[HSE06 hybrid DFT] Br6 Cs1 Hg1 La1 (P312), at 1 GPa: calculated smallest direct gap = 3.252 eV
[DD-RSH-CAM+SOC] Be1 Te4 Zn3 (P-4m2), (100) biaxial strain, ε = -2.4%: calculated smallest direct gap = 2.324 eV
[TPSSh] Ga1 In1 Na2 Te4 (I-42m): calculated smallest direct gap = 1.289 eV
[HSE06 hybrid DFT] ordered Al0.25Ga0.75Se (C2): calculated smallest direct gap = 1.824 eV, hole conductivity effective mass (directional harmonic mean) = 0.392 mₑ